LAK ΔSCF on r2SCAN geometries predicts that an In atom (with a share of the trapped electrons; neighbours O at 2.07, 2.24, 2.25 and 2.36 Å; nearest metal Zn at 2.56 Å; 3.49 Å from the defect) at interstitial H (charge -1; as a hydroxyl; nearest metals Zn at 2.6 Å, In at 2.9 Å, In at 2.9 Å, Ga at 3.0 Å and In at 3.1 Å) in a-InGaZnO (In:Ga:Zn = 3:1:1) (remark: not checked against measurements; a learned potential made the glass; it may ionize in a larger cell; metals trap two of the electrons, and in HSE06 such forms are almost never as stable as charge +1; without the cell's charged background, about 0.2 eV higher per unit of positive charge) has a core-level In 3d binding-energy shift (relative to its element's mean in the defect-free film) of -0.62 eV.